{"compound": "a free-standing (110) film of 6 cation layers cut from rock salt (Fm-3m) AlN", "system": "bare", "method": "r2SCAN+rVV10", "remark": "not checked against measurements", "tensile (+) or compressive (−) surface stress along the cell's 2.85 Å axis [N/m]": -8.91, "surface stress perpendicular to the 2.85 Å cell edge (tensile positive) [N/m]": 10.81, "absolute shear surface stress along the 2.85 Å lattice vector [N/m]": 0.01}